{"formula": "C49 titanium disilicide(001)", "sg": "#63", "case": "3.6 Å thin film", "xc": "PET-OMat-S (machine-learned potential)", "surface formation energy [J/m2]": 1.65}